Computed values

## SiOCH, modeled as methylated amorphous SiO2 with 2.8 Si-CH3 and 1.4 OH per nm², reaction O-H* + Ru(tmm)(CO)3 → O-Ru(CO)3(tmm·H)* (Ru(tmm)(CO)3 = tricarbonyl(trimethylenemethane)ruthenium) at a full inhibitor layer of bis(dimethylamino)dimethylsilane (bound by SiMe2(NMe2)2 + H* → SiC4H12N* + C2H7N; 0.7 per nm²), 1.45 nm² periodic slab, gas held at 10 Pa
transition-state theory on rev-vdW-DF2//r2SCAN+rVV10 results
remark: not checked against measurements; one patch of a glass that a learned potential made; the product can fall back, so it assumes a further step that takes 1 s; the slab may have a lower form; with estimated vibrations
log10 of the net rate per site in s⁻¹ at 150 °C, for this reaction in the absence of competing ones: -21.0
log10 of the net rate per site in s⁻¹ at 250 °C, for this reaction in the absence of competing ones: -19.6
log10 of the net rate per site in s⁻¹ at 350 °C, for this reaction in the absence of competing ones: -18.7